First-principles data

AM05 predicts that Pt substituting for Al in AgAlO2 (P63/mmc) (12.5% Pt) (remark: doubtful) has a net spin magnetic moment per cell of 0.005 μ_B and a maximum local spin moment of 0.002 μ_B.
LDA predicts that WCo8 (I4/mmm, tetragonal) has a DOS near EF (about ±0.4 eV) of 1.395 states/eV per atom, a spin polarization near EF of -39.89 % and a maximum local spin moment of 1.215 μ_B.
r2SCAN predicts that a (100) slab of YScAs (P4/nmm, tetragonal) (6.1 Å film) has an average nearest-neighbor distance of 2.857 Å, a film thickness t from the outermost nuclear positions of 4.612 Å and a shortest interatomic distance d_min of 2.772 Å.
PBEsol predicts that a (100) slab of In3Al2P5 (C2, monoclinic) (4.5 Å film) has an EA of 4.7 eV.
r2SCAN predicts that K2NiF4-type Rb2NiF4 has a cell length a of 4.075 Å and a cell length c of 13.69 Å. In experiments on Rb2NiF4 (I4/mmm), a = 4.087, c = 13.71 Å (tetragonal, X-ray powder diffraction).
rVV10 gives PdTeO3 (P21/m, monoclinic) a heat of formation of -0.9 eV per atom.
r2SCAN+SOC predicts that silver substituting for palladium in Pd2Cu13 (P-1, triclinic) (1 in 4) has a DOS near EF (about ±0.4 eV) of 0.300 states/eV per atom.
r2SCAN predicts that the (100) surface of Nb2Cu (P4/nmm) (8.1 Å film) has a DOS near EF (about ±0.2 eV) of 0.734 states/eV per atom.
PBEsol predicts that molybdenum substituting for tantalum in Ta2Mn3Ge (R-3m, rhombohedral) (1 in 8) has a ΔE_sub of 0.6 eV.
HSE06 gives a neutral oxygen vacancy (site 1 of 3) in double perovskite Ca2AlNbO6 (40-atom cell, from the pure elements) (remark: doubtful: it includes the strain energy of another functional's geometry) an E_form of 6.7 eV.
PBEsol predicts that a neutral Al vacancy in CuAlF6 (R-3) (32-atom cell) has a net spin magnetic moment per cell of 5 μ_B and a maximum local spin moment of 1.097 μ_B.
PBEsol predicts that a (110) slab of V8Ir (I4/mmm, tetragonal) (6.3 Å film) has a surface energy of 3.2 J/m².
HSE06 gives a (0001)-cut slab of Ir2In3 (about 11 Å thick) a DOS near EF (about ±0.2 eV) of 0.447 states/eV per atom.
r2SCAN+SOC predicts that Ag5Cu (Amm2, orthorhombic) has a DOS near EF (about ±0.4 eV) of 0.269 states/eV per atom.
optB88-vdW predicts that Ga substituting for Cu in La2CuO4 (Cmce) (1 in 4) (remark: doubtful: it includes the strain energy of another functional's geometry) has a ΔE_sub of -2.0 eV.
r2SCAN gives the (10-11) surface of TiAg2 (P6/mmm) (8.9 Å film) an average nearest-neighbor distance of 2.654 Å, a film thickness t from the outermost nuclear positions of 7.356 Å and a shortest interatomic distance d_min of 2.525 Å.
PBEsol predicts that Co2PtNi9 (P-3m1, trigonal) has a formation energy referenced to the Pm-3m phases of PtNi3 and CoNi3 of 6.456 meV per atom, a Hill-averaged Poisson ratio of 0.302, a speed of sound (longitudinal, polycrystalline) of 5.957 km/s, a polycrystalline transverse sound velocity of 3.175 km/s and a ΘD (elastic) of 476.8 K.
r2SCAN predicts that a (10-10) slab of Nb2V3Al (P63/mmc, hexagonal) (12.7 Å film) has an average nearest-neighbor distance of 2.527 Å, a film thickness t from the outermost nuclear positions of 11.53 Å and a shortest interatomic distance d_min of 1.841 Å.
r2SCAN predicts that Fe3CoNi2Ge3 (Amm2) has a heat of formation of -0.1 eV per atom.
BEEF-vdW gives a (001)-cut slab of MnAl2Ge (about 8 Å thick (on the ordered crystal's own axes), with Tl for the outermost Al) a magnetic moment per atom of 0.6 μ_B/atom.
SOGGA gives the (010) surface of Hf3Ti2In (Cmmm) (13.2 Å film) (remark: doubtful: it includes the strain energy of another functional's geometry) a surface energy of 2.2 J/m².
optPBE-vdW predicts that Zr substituting for Y (14-fold site) in Y5Zn2Bi (I4/mcm) (1 in 20) has a DOS near EF (about ±0.4 eV) of 1.023 states/eV per atom.
HSE06 gives a neutral platinum vacancy (site 1 of 3) in Pt5Ag3 (Cm, monoclinic) (32-atom cell) a DOS near EF (about ±0.4 eV) of 0.545 states/eV per atom.
r2SCAN gives antimony substituting for tellurium (site 1 of 5) in Cd4Zn2STe5 (Cm, monoclinic) (1 in 15) a cell length a of 19.61 Å, a unit cell dimension b of 4.382 Å, a cell length c of 8.925 Å, a mean dopant-site bond length (CN = 4) of 2.713 Å and a ΔV_atom/V_atom of -0.182 %.